Computed values

crystal  space group  expt.  functional  calculated smallest direct gap [eV]
orthorhombic bismuth sodium titanate (NaBiTi2O6)  Amm2  Na0.5Bi0.5TiO3 (alloy, R3c): optical gap = 3.03 eV (ceramic, direct-gap Tauc extrapolation, UV-visible Tauc plot)  r2SCAN  3.04